Simulation summary

Task: estimate the PBE result for Br2HNaSn [P4/mmm, No. 123].
Answer: density of electronic states g(E) within roughly 0.2 eV on either side of the Fermi level 0.173 states/eV per atom